## ZnSc4As4S (R3m)
PET-OMat-S (machine-learned potential) results
softest optical mode frequency at q = 0 (negative if unstable): 13.09 cm⁻¹

## Al6InP4Sb3 (Cm)
DFT (LDA) results
calculated VBM–CBM gap: 0.32 eV

## In3AlP3Bi (R3m)
LDA (VWN) results
calculated VBM–CBM gap: 0.00 eV

## V4GaSiN2 (P-6m2)
DFT-PBEsol results
mean density of states in a window of roughly ±0.2 eV centred on E_F: 0.833 states/eV per atom
VRH shear modulus G: 108.8 GPa
Hill-averaged Young's modulus: 277.0 GPa
elastic stiffness constant C11: 305.2 GPa
elastic stiffness constant C12: 113.0 GPa
elastic stiffness constant C13: 167.2 GPa

## RbCsHOCl (P1)
DFT-r2SCAN results
m_e*: 0.43 m_e

## ZnN (F-43m)
DFT-r2SCAN results
lattice constant a: 4.523 angstrom
density: 5.698 g/cm³
average nearest-neighbor distance: 1.959 angstrom
average bond length from Zn to its 4 closest atoms: 1.959 angstrom

## Au2KRbSeS (Amm2)
rev-vdW-DF2 results
harmonic mean of the directional hole effective masses: 0.817 m_e

## ordered Sc0.8Al0.2N (Immm)
DFT-r2SCAN results
remark: without LO-TO splitting
highest phonon wavenumber at q = 0 (without LO–TO splitting): 710 cm⁻¹

## SrSb2HfO6 (R3)
DFT-PBEsol results
m_e*: 0.85 m_e

## Li4RaSb2 (R-3m), -0.5% biaxial strain in the (0001) plane
DFT-PBEsol results
ΔE vs. the undeformed cell: 0.303 meV atom⁻¹
mean in-plane stress σ_∥ (positive = tensile): -0.400 GPa

## Nb2PtS4Se2 (C2/m)
r2SCAN+D3(BJ) results
softest optical mode frequency at q = 0 (negative if unstable): 67.66 cm⁻¹

## Ca6Pd2SbAu3 (Immm)
DFT-PBEsol results
formation energy from the elements: -0.74 eV per atom

## TiNiPt5 (P4/mmm)
DFT-PBEsol results
volume: 15.1 Å^3/atom

## rutile hafnium dioxide, under biaxial strain of -2% in the (001) plane
HSEsol results
calculated VBM–CBM gap: 5.62 eV
measured: unstrained HfO2 (amorphous): band gap = 5.7 eV (electron energy loss spectroscopy)

## InNi2Zn (Pmm2), keeping the ZnPt2In lattice
DFT-HSE06 results
softest optical mode frequency at q = 0 (negative if unstable): 40.32 cm⁻¹

## Cu2GeSTe2 (Imm2), [001] axis strained uniaxially by +3%
DFT-HSE06 results
calculated VBM–CBM gap: 0.00 eV